Computed values

## Cmcm CsCuO(100) on P-1 HfZrO4(001) [baddeleyite (001)]
r2SCAN+rVV10 results
work of separation: 1.17 J/m²
shortest distance across: 2.11 Å
interface dipole: -2.42 eV

## HfGeTe₄(010)/SiGe(110) stack
r2SCAN+rVV10 with HSE06 band edges results
valence offset (film less substrate): -0.154 eV
conduction offset (film less substrate): -0.510 eV

## tetragonal Ir₅Mg₂SiB₂ in #127, partner: Cu(111), face: (0 0 1)
PBEsol results
work of adhesion to Cu(111) by PBEsol: 3.85 J/m²

## GaAlN2 in P3m1
r2SCAN+rVV10 results
density: 4.77 g/cm³
energy above competing phases: 8 meV/atom
cohesive energy: 5.28 eV/atom

## R-3m Ge4As2Te7(0001) on Fm-3m HfO2(111)
r2SCAN+rVV10 results
work of separation: 0.318 J/m²
shortest distance across: 3.26 Å
interface dipole: -0.000903 eV

## film of SrTa₂O₆(001) on InAs(110)
r2SCAN+rVV10 results
work of separation: 0.478 J/m²
shortest distance across: 2.32 Å
interface dipole: -0.414 eV

## film of KBiS₂(101̄4) on NaBr(100)
r2SCAN+rVV10 results
work of separation: 0.487 J/m²
shortest distance across: 2.87 Å
interface dipole: -0.661 eV

## monolayer α-In2Se3 (tetrahedral In down) on Pb(111)
r2SCAN+rVV10 with HSE06 band edges results
remark: this method failed a lab check: a barrier's change between two contacts, against spectra
electron barrier: 0.0912 eV
hole barrier: 1.45 eV

## tetragonal Ni₄Fe₅ in #139
r2SCAN results
largest atomic moment: 3.00 μB
magnetisation: 1.95 T
size of the spin polarisation at Fermi level: 32 %
lead of parallel spins over the best other order: 103 meV per magnetic atom

## film of Pt(100) on ZnAl₂S₄(100)
r2SCAN+rVV10 results
remark: this method failed a lab check: work of separation
work of separation: 2.36 J/m²

## film of MgO(100) on NiF₂(100)
r2SCAN+rVV10 results
work of separation: 1.32 J/m²
shortest distance across: 1.96 Å
interface dipole: -0.979 eV

## hexagonal Sc₂Se₃O₉ in #176
r2SCAN results
formation energy: -1.94 eV per atom
experimental value: Sc2Se3O9 (amorphous): formation enthalpy -2.0471 eV/atom (298 K, solution calorimetry)